First-principles data

We ran r²SCAN+rVV10 on rescaled rev-vdW-DF2 geometries on the (112) slab of tetragonal WSi2 with one Ge atom substituted at the W site 5.1 Å below its Si-terminated surface (remark: the same calculation in rev-vdW-DF2 missed its lab check on pure metals) and found that its energy to replace one tungsten atom with germanium using the elemental solids as reservoirs is 4.51 eV.
We ran r²SCAN+rVV10 on rescaled rev-vdW-DF2 geometries on N in place of one Si atom 5.4 Å below the Si-terminated C49-TiSi2(021) surface (axes a < c < b, N relaxes off the site) (remark: the same calculation in rev-vdW-DF2 missed its lab check on pure metals; the real surface would probably be partly covered by its own adatoms) and found that its substitution energy of N for Si (N referenced to gas-phase NH3 minus 3/2 H2, Si to solid Si) is 2.39 eV.
We ran RPBE on rescaled rev-vdW-DF2 geometries on W_Al in the surface plane of γ-TiAl(110) (Al termination) (indices of the four-atom cell) (remark: the same calculation in rev-vdW-DF2 missed its lab check on pure metals) and found that its energy to replace one aluminum atom with tungsten using the elemental solids as reservoirs is 1.90 eV and its segregation energy E_seg with respect to the same type of site at a depth of 5.5 Å (negative if this site is favoured) is 1.00 eV.
When substitutional Mo at the Co site 3.0 Å below the Co/Si-terminated CoSi(100) surface is calculated with rev-vdW-DF2 (remark: this method missed its lab check on pure metals; the clean slab may be magnetic), the Mo_Co defect formation energy (μ_Mo from solid Mo, μ_Co from ferromagnetic bulk Co) is 1.68 eV.
When Rh(111) with one Rh atom 2.2 Å below the surface replaced by Cu is calculated with RPBE on rescaled rev-vdW-DF2 geometries (remark: the same calculation in rev-vdW-DF2 missed its lab check on pure metals), the energy to replace one rhodium atom with copper using the elemental solids as reservoirs is 0.25 eV and the segregation energy E_seg with respect to the same type of site at a depth of 4.3 Å (negative if this site is favoured) is -0.21 eV.
When Ag in place of one Ru atom 4.2 Å below the Ru(0001) surface is calculated with BEEF-vdW on rescaled rev-vdW-DF2 geometries (remark: the same calculation in rev-vdW-DF2 missed its lab check on pure metals), the energy to replace one ruthenium atom with silver using the elemental solids as reservoirs is 1.77 eV.
When O in place of one Si atom 0.4 Å below the Si-terminated ZrSi2(021) surface (axes c < a < b, O relaxes off the site) is calculated with rev-vdW-DF2 (remark: this method missed its lab check on pure metals), the substitutional formation energy E_f (μ_O from gaseous H2O minus H2, μ_Si from bulk solid Si) is -0.85 eV and the segregation energy E_seg with respect to the same type of site at a depth of 5.3 Å (negative if this site is favoured) is -2.74 eV.
We ran BEEF-vdW on rescaled rev-vdW-DF2 geometries on the Pt_Ni substitutional defect in the first atomic layer of the Ni-terminated δ-Ni2Si(100) surface (axes b < a < c) (remark: the same calculation in rev-vdW-DF2 missed its lab check on pure metals; the clean slab may be magnetic; run without spin, though it may be magnetic) and found that its Pt_Ni defect formation energy (μ_Pt from solid Pt, μ_Ni from ferromagnetic bulk Ni) is -0.36 eV.
We ran PBEsol on r²SCAN geometries on Ta-for-Ti substitution in amorphous TiSi (mean over sites) (remark: not checked against measurements; a learned potential made the glass) and found that its E_sub (vs. bulk Ta and bulk Ti) is 0.50 eV.
We ran RPBE on rescaled rev-vdW-DF2 geometries on Ir(111) with one Ir atom 4.4 Å below the surface replaced by In (remark: the same calculation in rev-vdW-DF2 missed its lab check on pure metals) and found that its substitution energy of In for Ir (In referenced to gas-phase InH3 minus 3/2 H2, Ir to solid Ir) is -0.82 eV.
When one sulfur atom incorporated on the tantalum sublattice of TaSi2 at 1.2 Å below the silicon-terminated (10-12) face (S relaxes off the site) is calculated with r²SCAN+rVV10 on rescaled rev-vdW-DF2 geometries (remark: the same calculation in rev-vdW-DF2 missed its lab check on pure metals; metastable, as the impurity lies lower away from the site), the substitutional formation energy E_f (μ_S from gaseous H2S minus H2, μ_Ta from bulk solid Ta) is 1.67 eV and the segregation energy E_seg with respect to the same type of site at a depth of 4.2 Å (negative if this site is favoured) is -2.76 eV.
When As in place of one N atom 0.8 Å below the N-terminated ε-TaN(10-11) surface (As relaxes off the site) is calculated with RPBE on rescaled rev-vdW-DF2 geometries (remark: the same calculation in rev-vdW-DF2 missed its lab check on pure metals), the substitution energy (As taken from gaseous AsH3 minus 3/2 H2, N returned to gaseous NH3 minus 3/2 H2) is -0.09 eV and the segregation energy E_seg with respect to the same type of site at a depth of 4.8 Å (negative if this site is favoured) is -4.47 eV.